DFT results

- Tl2NiCl8 [C2/m]: r2SCAN+U+rVV10 energy above the convex hull 15 meV per atom, theoretical density 4.44 g/cm³, formation energy per atom including spin-orbit coupling -0.874 eV per atom